When LaPt4Zn2Al (R-3m, no. 166) is calculated with DFT-r2SCAN, the quadrupole coupling size (Zn) is 14.5 MHz, the highest NQR line (Zn) is 4.36 MHz, the field gradient Vzz (Al) is -0.32 ×10²¹ V/m², the field gradient's asymmetry (Al) is 0.00, the quadrupole coupling size (Al) is 1.12 MHz and the highest NQR line (Al) is 0.337 MHz.

When CoSi(BO3)2 (R-3) is calculated with r²SCAN+U, the hole mass (in the ab plane) is 7.5 m_e and the hole mass (along c) is 10 m_e.

When Na3BiO(OH)4·2H2O (P-1, no. 2) is calculated with r²SCAN+rVV10, the elastic constant (C44) is 7.8 GPa, the elastic constant (C55) is 9.0 GPa, the elastic constant (C66) is 34.1 GPa, the elastic constant (C14) is 1.6 GPa, the elastic constant (C15) is 1.4 GPa and the elastic constant (C16) is -2.3 GPa.

We ran DFT-r2SCAN on MgAg4Ga2 (I4/mmm, no. 139) and found that its reflectance (450 nm) is 81 %, its reflectance (550 nm) is 82 %, its reflectance (633 nm) is 80 % and its reflectance (650 nm) is 81 %.

When ZnAl4S7 (Pmn2_1, no. 31) is calculated with DFT-HSE06, the calculated least direct gap is 4.30 eV and the calculated band gap with spin-orbit coupling is 4.19 eV.

We ran r²SCAN+rVV10 on Ba6Bi4O (P4/mnc, no. 128) and found that its mean Bader charge (Ba) is 1.25 e, its mean Bader charge (Bi) is -1.53 e and its mean Bader charge (O) is -1.43 e.

We ran r²SCAN+rVV10 on Rb2PbSnSb2 (P3m1) and found that its nearest neighbours (Sn–Sb) is 2.94 Å, its nearest neighbours (Pb–Sb) is 2.97 Å and its nearest neighbours (Rb–Sb) is 3.61 Å.

We ran DFT-r2SCAN on MoNiB (Pnma, no. 62) and found that its plasma frequency is 3.02 eV, its rms Fermi velocity is 2.43 ×10⁵ m/s, its resistivity times mean free path is 14.3 ×10⁻¹⁶ Ω m², its lowest plasma frequency is 3.01 eV, its highest plasma frequency is 3.03 eV and its resistivity times mean free path along best axis is 13.7 ×10⁻¹⁶ Ω m².

We ran DFT-r2SCAN on Ca3Pd2As4 (C2/m, no. 12) and found that its states at the Fermi level per eV per atom of its element (Ca 3d) is 0.14, its states at the Fermi level per eV per atom of its element (Pd 4d) is 0.26, its states at the Fermi level per eV per atom of its element (As 4s) is 0.023 and its states at the Fermi level per eV per atom of its element (As 4p) is 0.27.

When C4H5EuN2O7S (P2_1/c, no. 14) is calculated with r²SCAN+rVV10, the nearest neighbours (O–H) is 0.98 Å, the nearest neighbours (N–H) is 1.01 Å, the nearest neighbours (C–H) is 1.07 Å, the nearest neighbours (C–O) is 1.26 Å, the nearest neighbours (C–N) is 1.32 Å and the nearest neighbours (O–S) is 1.46 Å.

We ran DFT-HSE06 on AuSb2O6 (P2_1/c, no. 14) and found that its hole mass in the heaviest direction is 10 m_e, its hole density of states mass is 5.4 m_e and its effective density of valence states at 300 K is 3.2e+20 per cm³.

In the lab, CsTmZnSe3 (Cmcm) shows a density of 5.711 g/cm³ (orthorhombic, 153 K, calculated from X-ray cell). We ran r²SCAN+rVV10 on CsTmZnSe3 (Cmcm, no. 63) and found that its shear modulus is 20.6 GPa, its Young's modulus is 50.5 GPa, its Poisson ratio is 0.23, its density is 5.78 g/cm³, its hydrostatic bulk modulus is 29.2 GPa and its universal anisotropy index is 0.96.

We ran DFT-r2SCAN on LaInAl (Immm, no. 71) and found that its field gradient Vzz (La) is 2.20 ×10²¹ V/m², its field gradient's asymmetry (La) is 0.07, its quadrupole coupling size (La) is 11.0 MHz, its highest NQR line (La) is 2.35 MHz, its field gradient Vzz (In) is -2.47 ×10²¹ V/m² and its field gradient's asymmetry (In) is 0.84.

We ran DFT-r2SCAN on SrPd2GaSb (P4/nmm, no. 129) and found that its permittivity at 633 nm (ε1) is -8.1 and its permittivity at 633 nm (ε2) is 10.

We ran DFT-r2SCAN on CaLa5Zn4 (P4/mmm, no. 123) and found that its mean Bader basin volume (Ca) is 25.0 Å³, its mean Bader basin volume (La) is 30.8 Å³ and its mean Bader basin volume (Zn) is 28.3 Å³.

We ran DFT-r2SCAN on ScCu5Ga2 (P4/mmm) and found that its electrons per atom (filled shells, Sc 3d) is 2.0, its band centre from the Fermi level (filled shells, Sc 3d) is -2.44 eV, its electrons per atom (filled shells, Cu 3d) is 9.7, its band centre from the Fermi level (filled shells, Cu 3d) is -3.39 eV, its electrons per atom (filled shells, Ga 4s) is 1.3 and its band centre from the Fermi level (filled shells, Ga 4s) is -7.11 eV.